YMo2SbO9 (space group C2/c), self-trapped hole / DFT (r2SCAN) / self-trapping energy: 0.73 eV / trap level above the valence band edge: 1.65 eV / lattice deformation energy: 0.92 eV / hopping activation energy E_a: 0.34 eV
Cs2Te2 (space group Pbam), self-trapped electron / r²SCAN+rVV10 / self-trapping energy: 0.54 eV / E_c − E_t: 1.27 eV / lattice deformation energy: 0.73 eV / hopping activation energy E_a: 0.33 eV
MgHgZn₂S₄ (space group I4̄2m), electron self-trapping / DFT (r2SCAN) (remark: no self-trapped carrier was found) / self-trapping energy: 0.00 eV
Y₂Mo₃O₁₂ (space group Pba2), electron self-trapping / DFT (r2SCAN) / self-trapping energy: 0.75 eV / E_c − E_t: 1.87 eV / lattice deformation energy: 1.12 eV / hopping activation energy E_a: 0.40 eV
K₃VO₃S (space group P2₁/m), small hole polaron / DFT (r2SCAN) / self-trapping energy: 0.51 eV / trap level above the valence band edge: 1.16 eV / lattice deformation energy: 0.65 eV / hopping activation energy E_a: 0.06 eV
orthorhombic PdS2 (space group Pbca), self-trapped hole / r²SCAN+rVV10 (remark: no self-trapped carrier was found) / self-trapping energy: 0.00 eV
Cd₂TeSe (space group I4̄2d), electron self-trapping / r²SCAN+rVV10 (remark: no self-trapped carrier was found) / self-trapping energy: 0.00 eV
Ca₂AgBiS₄ (space group Fmm2), small hole polaron / DFT (r2SCAN) / self-trapping energy: 0.04 eV / trap level above the valence band edge: 0.36 eV / lattice deformation energy: 0.32 eV
half-Heusler TbPtSb, electron self-trapping / DFT (r2SCAN) (remark: no self-trapped carrier was found) / self-trapping energy: 0.00 eV
MoFe₂P₁₂ (space group Pbcn), small hole polaron / DFT (r2SCAN) (remark: no self-trapped carrier was found) / self-trapping energy: 0.00 eV
monazite-type BiAsO₄, electron self-trapping / DFT (r2SCAN) / self-trapping energy: 0.97 eV / E_c − E_t: 3.29 eV / lattice deformation energy: 2.32 eV / hopping activation energy E_a: 0.97 eV
Zr2Pt2GaSb (space group I-42d), self-trapped electron / DFT (r2SCAN) (remark: no self-trapped carrier was found) / self-trapping energy: 0.00 eV
ZnTaO₃F (space group P1̄), electron self-trapping / DFT (r2SCAN) / self-trapping energy: 0.56 eV / E_c − E_t: 1.50 eV / lattice deformation energy: 0.94 eV / hopping activation energy E_a: 0.11 eV
Ag₂SnSeS₂ (space group Cmc2₁), small hole polaron / r²SCAN+rVV10 (remark: no self-trapped carrier was found) / self-trapping energy: 0.00 eV
NdBi2O4I (space group P4/mmm), self-trapped electron / DFT (r2SCAN) (remark: no self-trapped carrier was found) / self-trapping energy: 0.00 eV
ZnWN₂ (space group P6₃/mmc), electron self-trapping / DFT (r2SCAN) (remark: no self-trapped carrier was found) / self-trapping energy: 0.00 eV
Sr₃O(CO₄) (space group I4/mcm), electron self-trapping / DFT (r2SCAN) / self-trapping energy: 0.38 eV / E_c − E_t: 1.20 eV / lattice deformation energy: 0.82 eV / hopping activation energy E_a: 0.05 eV
Zn₃TeS₂ (space group Cc), small hole polaron / DFT (r2SCAN) (remark: no self-trapped carrier was found) / self-trapping energy: 0.00 eV
GaSe (space group C2/m), small hole polaron / r²SCAN+rVV10 (remark: no self-trapped carrier was found) / self-trapping energy: 0.00 eV
tetragonal zircon BiVO₄ (space group I4₁/amd), electron self-trapping / DFT (r2SCAN) / self-trapping energy: 0.47 eV / E_c − E_t: 1.04 eV / lattice deformation energy: 0.57 eV / hopping activation energy E_a: 0.17 eV
LuY3O6 (space group C2), self-trapped hole / DFT (r2SCAN) / self-trapping energy: 0.49 eV / trap level above the valence band edge: 1.36 eV / lattice deformation energy: 0.87 eV
Bi₂₅GaO₃₉ (space group P1), electron self-trapping / DFT (r2SCAN) / self-trapping energy: 0.08 eV / E_c − E_t: 1.10 eV / lattice deformation energy: 1.02 eV
Ba₂BiInSe₅ (space group Cmc2₁), electron self-trapping / r²SCAN+rVV10 (remark: no self-trapped carrier was found) / self-trapping energy: 0.00 eV
CuZn2AlS4 (space group I-42m), self-trapped electron / DFT (r2SCAN) (remark: no self-trapped carrier was found) / self-trapping energy: 0.00 eV
SbPO₄ (space group P2₁/m), small hole polaron / r²SCAN+rVV10 / self-trapping energy: 0.42 eV / trap level above the valence band edge: 1.60 eV / lattice deformation energy: 1.18 eV / hopping activation energy E_a: 0.15 eV
CaB4O7 (space group Pmn21), self-trapped hole / DFT (r2SCAN) / self-trapping energy: 1.11 eV / trap level above the valence band edge: 2.63 eV / lattice deformation energy: 1.52 eV / hopping activation energy E_a: 0.49 eV
Cd₄TeSe₂S (space group I4̄2m), electron self-trapping / r²SCAN+rVV10 (remark: no self-trapped carrier was found) / self-trapping energy: 0.00 eV
Ti₂Pt₂SnSi (space group Pm), electron self-trapping / DFT (r2SCAN) (remark: no self-trapped carrier was found) / self-trapping energy: 0.00 eV
YAB (YAl₃(BO₃)₄), small hole polaron / DFT (r2SCAN) / self-trapping energy: 1.00 eV / trap level above the valence band edge: 2.44 eV / lattice deformation energy: 1.44 eV / hopping activation energy E_a: 0.47 eV
K₂Mg₂AsP (space group P4mm), small hole polaron / r²SCAN+rVV10 (remark: no self-trapped carrier was found) / self-trapping energy: 0.00 eV
MgSeO3 (space group Pnma), self-trapped hole / DFT (r2SCAN) / self-trapping energy: 0.47 eV / trap level above the valence band edge: 1.41 eV / lattice deformation energy: 0.94 eV / hopping activation energy E_a: 0.16 eV
2H-Ge, electron self-trapping / DFT (r2SCAN) (remark: no self-trapped carrier was found) / self-trapping energy: 0.00 eV